At the PBEsol+DMFT level, FeMoO4 [F-43m] shows a largest persistent d-electron local moment in the paramagnet of 3.753 μB and a maximum instantaneous local moment of a d shell of 3.796 μB.

At the LDA level, the (010) surface of WMo2Ge6 [Immm] (16.4 Å film) shows a DOS within ~0.2 eV of EF of 0.577 states/eV per atom.